Simulation summary

* TiNb2Al9 [Fmmm], at 5 GPa: PBEsol (remark: without LO-TO splitting) highest optical phonon frequency at Γ 402 cm⁻¹